First-principles data

Formula; System; Functional; Remark; Energy of the proposed path's top above the separately adsorbed products [eV]
the reaction Al(CH3)3* → Al(CH3)2* + CH3* on Al/Ni-terminated NiAl(110) precovered with 8.5 CO per nm²; 0.94 nm² cell; RPBE//rev-vdW-DF2; "the barrier may be far too high, as the top wasn't joined to the reactant; no saddle, as the path falls straight to the products"; 0.41
the reaction O2* → 2 O* on Ru(0001) precovered with 2.9 C2H5 per nm²; 1.02 nm² cell; RPBE//rev-vdW-DF2; "the layer rearranges into a higher form than its reference, and a lower one may exist; the search may have missed a lower arrangement of the layer; no saddle, as the path falls straight to the products"; 3.86